Task: estimate the r2SCAN+rVV10 result for the ordered Hg0.8Zn0.2Te (01-12) surface (space group R3m, no. 160) (Te termination above Hg, Te, Hg and Te).
Answer: work function φ 5.31 eV

Task: estimate the r2SCAN result for the Co20Al3B6 (110) surface (space group Fm-3m, no. 225) (Co termination above 4 Co).
Answer: work function φ 4.77 eV

Q: What does r2SCAN+rVV10 give for the Pa3Sb4 (100) surface (space group I-43d, no. 220) (a half-occupied layer of Sb termination above Pa)?
A: The work function φ is 4.12 eV.

Q: What does r2SCAN give for the (113) surface of La2CuGe6 (space group Amm2) (ending in CuGe3 over 2 La)?
A: The work function φ is 3.84 eV.